Computed values

- diamond cubic Si, point defect Mg(Si), charge -1, spin 1/2, about C3v symmetry, nucleus: Mg with 4 Si at 2.49 to 2.66 Å, part of the defect, 2.66 Å from the atom with the most spin: HSE06 hybrid DFT (remark: the isotropic part lacks core polarization) smallest-magnitude principal value of the ²⁵Mg hyperfine tensor -2.74 MHz, intermediate-magnitude principal value of the ²⁵Mg hyperfine tensor 6.64 MHz, largest-magnitude ²⁵Mg A-tensor eigenvalue 6.64 MHz